First-principles data

According to ωB97X-D3(BJ), the reactant complex of the gas-phase ligand exchange TaH3I2 + AlH3 → TaH4I + AlH2I (singlet) has a Mayer bond order for the additional inter-reactant H-Al bond of 0.51 and a q_Hirshfeld (first reactant fragment) of -0.23 e.